Computed values

At the r2SCAN level, a Ti vacancy in a stack of amorphous ZrO2 between TiN(001) electrodes with 5.2 more O per nm² (electrode surface layer at interface 1, local coordination 5×N + 1×O, areal concentration 8.6×10¹³ cm⁻²) (remark: one site in one model; includes another atom's leaving its site) shows a d_min(O–N) across the vacancy of 2.99 Å.